compound & space group & system & method & remark & highest zone-center phonon [cm-1] \\
\hline
Ru₂Si & Fm3̄m, #225 & - & PBEsol & without LO-TO splitting & 404 \\
CoNiZnGe & I-4m2 & - & PBEsol & without LO-TO splitting & 253 \\
Na₃Sr₃P₂Sb & P6̄2m, #189 & - & PET-OMat-S (machine-learned potential) & without LO-TO splitting & 209 \\
BeHgZnS₃ & Imm2, #44 & under biaxial strain of -0.75% in the (100) plane & r2SCAN+D4 & without LO-TO splitting & 549 \\
V₄C₂SSe & P6̄m2, #187 & - & PBEsol & without LO-TO splitting & 680 \\
SrLa₂Hg₃ & P4/mmm, #123 & shear strain of +3% between the [100] and [001] directions & PBEsol & without LO-TO splitting & 108 \\
Cd4Zn3S5Te2 & R3m & - & PBEsol & without LO-TO splitting & 319 \\
La₂SSeH₂ & P3̄m1, #164 & in the unit cell of Y₂SSeH₂ & r²SCAN & without LO-TO splitting & 1337 \\